crystal	space group	system	functional	result
In3Ga2AsSb4	Imm2, orthorhombic	-	r2SCAN	mean atomic volume 31.3 Å³ per atom
CoSeS	Pmn21	spins alternating (110) planes	optPBE-vdW	density of electronic states g(E) within roughly 0.4 eV on either side of the Fermi level 0.754 states/eV per atom; maximum site-projected spin moment 0.001 μ_B
Ba3Mg4Zn2Sb6	P31m	-1.6% uniaxial strain along [11-20]	HSE06	lattice parameter c 8.157 angstrom; mass density 4.886 g/cm^3; average nearest-neighbor distance ⟨dNN⟩ 2.944 angstrom; shortest Sb nearest-neighbour distance 2.786 angstrom; distance from Sb to its farthest first-shell neighbor 2.910 angstrom; ⟨ε⊥⟩ 0.397 %
Ga2GeTe	Aem2, orthorhombic	-	MACE-MPA-0 (machine-learned potential)	bulk modulus B 40 GPa